First-principles data

At the HISS level, the Ca$_{3}$NiAl$_{3}$Si$_{2}$(10-10) surface (P-62m) (d$_{slab}$ = 17.7 Å) shows a D(E) averaged from about 0.2 eV below to about 0.2 eV above E$_{F}$ of 0.428 states/eV per atom.
At the LAK level, LiCaCoH$_{6}$ (F-43m) shows a computed band gap E$_{g}$ of 2.90 eV.
At the hybrid DFT (HSE06) level, the monoclinic ZnAs$_{2}$(001) surface (d$_{slab}$ = 11.7 Å) shows an E$_{surf}$ of 0.63 J/m^2.
At the MACE-MPA-0 (machine-learned potential) level, neutral interstitial C in SrRh$_{6}$As$_{4}$ (P-6m2) (33-site supercell, all Δμ = 0 relative to the elemental phases) shows a formation energy E$_{f}$ of 2.88 eV.
At the PBEsol+DMFT level, CrCo$_{4}$Ga$_{3}$ (P4/mmm) shows a long-time d-shell moment in the paramagnet (maximum over sites) of 1.845 μ_B and a largest instantaneous d-shell moment m$_{inst}$ of 2.626 μ_B.
According to N12, Ca$_{3}$Zn$_{2}$Ga (P4/mmm) has a computed band gap E$_{g}$ of 0.00 eV.
At the hybrid DFT (HSE06) level, an As substitutional on Si in BaRh$_{4}$Si$_{4}$ (I4/m) (substitution level 1/12) (remark: doubtful: it includes the strain energy of another functional's geometry) shows a ΔE$_{sub}$ of 0.52 eV.
At the hybrid DFT (HSE06) level, Mg2Hg4S2Te3Se (Cm) (remark: doubtful: it includes the strain energy of another functional's geometry) shows a formation energy referenced to the P3m1 phases of MgHg$_{2}$STe$_{2}$ and MgHg$_{2}$SSe$_{2}$ of -2.162 meV/atom.
According to hybrid DFT (HSE06), an Ir substitutional on Zn in ZnGeO$_{3}$ ilmenite (substitution level 1/8) (remark: doubtful) has a computed largest energy gap near the Fermi level of 2.305 eV.
At the rev-vdW-DF2 level, HfPd$_{3}$ (Pm-3m) (remark: doubtful) shows a D(E) averaged from about 0.4 eV below to about 0.4 eV above E$_{F}$ of 0.619 states/eV per atom.
At the DFT (PBEsol) level, Rb2TeO2F4 (C2/m) (remark: without LO-TO splitting) shows an ω$_{max}$(Γ) of 812 cm⁻¹.
According to r2SCAN+D3(BJ), an As substitutional on Se in Pt$_{5}$S$_{8}$Se$_{2}$ (P-3m1) (substitution level 1/6) has an a of 3.590 Å, a unit cell dimension c of 25.21 Å, a mean dopant-site bond length (CN = 3) of 2.443 Å and a volume change per atom of -1.544 %.
At the DFT (r2SCAN) level, a neutral O interstitial in ZnO (Pm-3n) (24-atom cell) shows a maximum change in position of a host atom of 0.720 Å.
At the hybrid DFT (HSE06) level, the AuZn(001) surface (P2$_{1}$3) (d$_{slab}$ = 10.0 Å) shows a D(E) averaged from about 0.2 eV below to about 0.2 eV above E$_{F}$ of 0.259 states/eV per atom.
According to rev-vdW-DF2, TiAsS$_{4}$ (P2/m) has a mean atomic volume of 19.8 Å³ per atom.
According to DFT (PBEsol), V substituting for W (site 1 of 5) in TaW5Mo (Fmm2) (20% V) has a D(E) averaged from about 0.4 eV below to about 0.4 eV above E$_{F}$ of 0.558 states/eV per atom.